Calculated properties

formula & symmetry & case & functional & remark & result \\
\hline
MnAl₆Pb₂ & P6̄2m & - & HSE & doubtful & volume 20.3 Å³ per atom \\
Hf₂Nb₂B₃ & C2/m & - & GGA-PBEsol & - & volume 14.4 Å³ per atom \\
Hg₃Pb₂S₂Te₃ & Cm & - & BEEF-vdW & - & electron effective mass 0.30 electron masses \\
SmPt₂Zn₂ & P4/mmm & - & r²SCAN & - & density of states within about 0.2 eV of the Fermi level 1.785 states/eV per atom; spin polarisation near the Fermi level 80.19 %; shear modulus (Hill average) 37.36 GPa; Young's modulus (Hill average) 100.7 GPa; elastic constant C11 157.4 GPa; elastic constant C12 55.92 GPa \\
ZnHfF₆ & P3̄1c & - & r²SCAN & - & electron effective mass 0.58 electron masses \\
CaNiPt₃S₅O₃ & Cm & - & r²SCAN+rVV10 & not the ground state & volume 18.4 Å³ per atom \\
ordered Ga₀.₂Al₀.₈P₀.₈As₀.₂ & R3m & - & GGA-PBEsol & - & theoretical smallest direct gap 1.733 eV \\
face-centered cubic Rn & - & initially FCC & LDA & - & bulk modulus 7 GPa \\
Bi₄O₃Te₃ & R3m & - & rev-vdW-DF2 & - & electron effective mass 0.19 electron masses \\
CaH₂Se₂ & P3̄m1 & - & HSE06+BSE & - & binding energy of the lowest direct exciton 0.704 eV; refractive index at 589 nm with excitons 2.190 \\
InB₃NP₃ & Pm & - & SOGGA & - & density of states within about 0.2 eV of the Fermi level 0.193 states/eV per atom \\
Ta8Ru3Zn & P4/mmm & at 4 GPa & r²SCAN & - & lattice constant a 3.195 Å; lattice constant c 19.07 Å; density 15.50 g/cm³; mean distance to the nearest neighbour 2.738 Å; shortest distance from Ta to its first shell of neighbours 2.707 Å; longest distance from Ta to its first shell of neighbours 3.249 Å \\
Ca₆AlSnO₂ & Fm3̄m & (001) biaxial strain, ε = +1.5% & vdW-DF & - & theoretical band gap 0.00 eV \\
Hf5ZrC2P2 & Amm2 & +3% biaxial strain in the (100) plane & r²SCAN & - & longest distance from C to its first shell of neighbours 2.347 Å; strain normal to the (100) plane -1.882 % \\
ordered Hf₁.₅Zr₁.₅Ru₂Ir & P4/mmm & - & SevenNet-l3i5 (machine-learned potential) & - & volume 17.6 Å³ per atom \\
Li₃AgCl₄ & R3m & - & PET-MAD-S 1.6+D3(BJ) (machine-learned potential) & - & formation energy -1.74 eV per atom \\